Simulation summary

1. Te-doped 2H-WS<sub>2</sub> (P63/mmc, 6.25% of S sites substituted, 2.3×10²¹ cm⁻³), periodically doped bulk layered solid, neutral dopants, cell held at the pristine r2SCAN+rVV10 size and shape, no spin-orbit interaction: LAK on r²SCAN+rVV10 geometries (remark: the same calculation in HSE06 missed its lab check; other states lie between the host-like edges) calculated change in the band gap on doping (between the host-like band edges) -0.106 eV
2. amorphous Ga-Zn oxide (Ga:Zn = 2:1), O atom (bonded to 1 Ga and 2 Zn; 2.01 Å from the defect) at interstitial H (charge -1; as a hydroxyl; nearest metals Ga at 2.5 Å, Zn at 2.6 Å, Ga at 2.7 Å, Zn at 2.7 Å and Zn at 2.9 Å): r2SCAN (remark: such values missed their lab check; a learned potential made the glass; metals trap two of the electrons; includes a lasting rearrangement of the glass) quadrupole coupling C_Q of ¹⁷O 5.09 MHz, field-gradient asymmetry η 0.69
3. hydroxylated (0001) surface of hexagonal La<sub>2</sub>O<sub>3</sub> with 10.0 OH groups per nm², C atom (in C9H24N3Zr; bonded to 2 H, N and C; one of 3 alike) of the adsorbed product of the step O-H* + Zr(NEtMe)4 → O-Zr(NEtMe)3* + HNEtMe, adsorbed at an areal density of 0.83/nm²: r²SCAN ΔSCF on r²SCAN+rVV10 geometries (remark: not checked against measurements; one of several forms of this termination; the surface is metastable, as it has a lower form; the product may have lower forms) initial-state part of the C 1s shift (relative to C bonded to 2 H, N and C in gaseous Zr(NEtMe)4) -0.41 eV
4. dissociation of adsorbed SiHCl<sub>3</sub> into SiCl<sub>3</sub>* and H* on Si-terminated WSi<sub>2</sub>(112) (tetragonal phase) bearing 9.6 CO per nm², 1.24 nm² surface supercell: rev-vdW-DF2 (remark: the layer has a lower arrangement that the search missed; the barrier may be far too high, as the path may not begin at the reactant's lowest pose; the saddle has no imaginary mode on a rigid slab; a structure isn't fully relaxed; the surface itself rearranges; counts from the reactant's rearranged layer; the top may be too high, as its layer is in a higher form than the reactant's; the search may have missed a lower arrangement of the layer; may include a further rebuilding of the surface; the layer is metastable; the saddle is mainly another motion than the bond's breaking) Si-H distance in the transition state (breaking bond) 2.68 Å, net Bader charge on the adsorbate in the transition state -0.58 e, zero-point correction to the forward barrier -0.04 eV
5. ordered Hf<sub>0.5</sub>Zr<sub>0.5</sub>O<sub>2</sub> (space group Pc), tungsten–nitrogen defect pair (W<sub>Hf</sub>–N<sub>O</sub>), ordered alloy, lowest-energy configuration for each charge state: HSE06 (remark: it may have changed its form; not checked against measurements) change in formation energy at +2% biaxial strain in the (001) plane (charge +1, Fermi level at the valence band top) -97 meV
6. F occupying the oxygen site in underdense a-InGaZnO<sub>4</sub> (ρ = 4.75 g cm⁻³), O position, pre-defect bond distances (Å): 1.88 (Ga), 2.10 (In), 2.22 (In), 2.47 (Zn): DD-PBE0 (remark: a learned potential made the glass; not checked against measurements; one site in one model; may include the glass's own relaxation; includes a lasting rearrangement of the glass; a lower form of another sort isn't counted) transition level below conduction band (+1/-1) 0.57 eV
7. Mo3Al (space group Pm-3n), free-standing 0.19 nm thick (100) film, 1 atomic layer, both faces Al/Mo-terminated, 300 K, current along the less conductive in-plane <100> axis: RPBE on rescaled r²SCAN geometries (remark: not checked against measurements; functionals differ widely on its moments) ratio to the bulk's conductivity (at the same constant relaxation time) 1.13
8. Sb in place of Si at the WSi<sub>2</sub>(110) (tetragonal) / TiN(111) (N-terminated) coincidence interface, 1 solute per 0.71 nm², 4:9 surface unit cell match, twist angle 0.2°, TiN strain 1.2% and 0.4%: RPBE (remark: the same calculation in r2SCAN missed its lab check; an idealized interface, with no sites tried inside the TiN; the fracture surfaces are metastable) Rice-Wang change in the work of separation per solute atom (negative if embrittling) (solute on the TiN fracture surface) -0.13 eV
9. fluorinated m-HfO<sub>2</sub>(001) with 7.6 bridging F/nm², F atom (bonded to C; one of 2 alike) of intact adsorbed CHF3, adsorbed at an areal density of 0.95/nm²: r²SCAN ΔSCF on r²SCAN+rVV10 geometries (remark: its lab check passed, but had no case like this; one of several forms of this termination; the surface is metastable, as it has a lower form) core-level F 1s binding energy (from the vacuum level of the adsorbate-free surface, calibrated to one measured line) 694.30 eV
10. V<sub>2</sub>N (space group P-31m), Mn impurity, chemical-potential range limited by precipitation of the pure elements or by vacancies forming spontaneously, without other compounds as competing phases: PBEsol on r²SCAN geometries (remark: the same calculation in r2SCAN missed its lab check) equilibrium activation energy of diffusion by V vacancies, from its most stable site (V-rich) 5.08 eV, equilibrium activation energy of diffusion by V vacancies, from its most stable site (N-rich) 3.39 eV
11. In-Ga-Zn oxide (amorphous, 2:1:3 metal atomic ratio), O atom (bonded to 1 Ga and 3 Zn; 3.01 Å from the defect) at an O vacancy holding one H (charge +1; as H on metal; the missing O was bonded to 2 In, 1 Ga and 1 Zn; nearest metals Ga at 1.7 Å, In at 2.2 Å, In at 2.5 Å, Zn at 2.5 Å and Ga at 3.2 Å): r2SCAN (remark: not checked against measurements; a learned potential made the glass; without the cell's charged background, about 0.2 eV higher per unit of positive charge; with the core hole its sign may differ) initial-state O 1s binding-energy shift (relative to its element's mean in the defect-free film) 0.41 eV, initial-state O 1s binding-energy shift (relative to the same atom without the defect) 0.28 eV
12. Cr at the Mo(110)/β-Si<sub>3</sub>N<sub>4</sub>(0001) coincidence interface, substituting on the most open Mo site, one solute atom per 1.05 nm², matched at 15:2 surface cells, rotated by 19.5°, Si<sub>3</sub>N<sub>4</sub> strained by 3.6% and 1.5%: r2SCAN (remark: not checked against measurements; an idealized interface, with no sites tried inside the Si3N4) segregation energy from a substitutional site in bulk Mo (negative if bound) -0.25 eV